Ta₂VPt in Ama2 was studied in PBEsol, where its ΔEf equals -0.41 eV/atom.